Simulation summary

C6H9N5Pd (P-1) (at 2 GPa) was studied in TASK, where its calculated lowest direct band-gap energy E_dir equals 3.614 eV.
Within HSE06 hybrid DFT, HgPb5SSe5 (R3) is found to have a calculated lowest direct band-gap energy E_dir of 1.826 eV.
ordered Ir2Te1.25S1.75 (P1) (+2.4% biaxial strain in the (001) plane, other dimensions held) was studied in HSE06 hybrid DFT (remark: doubtful), where its calculated lowest direct band-gap energy E_dir equals 0.520 eV and its median of the optical transition energies equals 2.802 eV.
WSrBa2O6 (C2/m) was studied in revM06, where its calculated lowest direct band-gap energy E_dir equals 6.430 eV.
ordered Sn0.5Si0.5O2 (Cc) was studied in PBE0@PBE, where its calculated lowest direct band-gap energy E_dir equals 5.870 eV.
Within vdW-DF, CdLaPS (R-3m) is found to have a calculated lowest direct band-gap energy E_dir of 0.709 eV.
Within rVV10, ferrocene (C10H10Fe) (P21/c) (at 1 GPa) is found to have a calculated lowest direct band-gap energy E_dir of 2.505 eV.
2H-CuAlO2 (P63/mmc) (+0.8% uniaxial strain along [11-20]) was studied in QSGW, where its calculated lowest direct band-gap energy E_dir equals 4.918 eV.
Within DSH, ordered Ca0.5Sr0.5Sc2O4 (P-31m) is found to have a calculated lowest direct band-gap energy E_dir of 6.168 eV.
Within HSE06 hybrid DFT, α-PbO2 (Pbcn) (-2.4% uniaxial strain along [100]) is found to have a calculated lowest direct band-gap energy E_dir of 0.176 eV.
Pb2Cd4Se3Te3 (Cm) (at 4.5 GPa) was studied in HSE06 hybrid DFT, where its calculated lowest direct band-gap energy E_dir equals 1.548 eV and its directionally averaged hole effective mass (harmonic mean) equals 0.568 mₑ.
Ge2PbCl7F (Cm) (on the lattice of Ge2SnCl7F) was studied in r2SCAN meta-GGA, where its calculated lowest direct band-gap energy E_dir equals 2.434 eV.
tin carbide (P3m1) was studied in r2SCAN meta-GGA, where its calculated lowest direct band-gap energy E_dir equals 1.024 eV.
GaBN2 (P-6m2) was studied in r2SCAN+D4, where its calculated lowest direct band-gap energy E_dir equals 2.086 eV.
Within HSE06 hybrid DFT, Ga2Al3InN6 (P1) is found to have a calculated lowest direct band-gap energy E_dir of 3.441 eV and a median of the optical transition energies of 8.786 eV.
lead carbonate (Pmmn) was studied in DFT-LDA, where its calculated lowest direct band-gap energy E_dir equals 3.183 eV. Experimentally, PbCO3 (Pnma) has a band gap of 4.4 eV.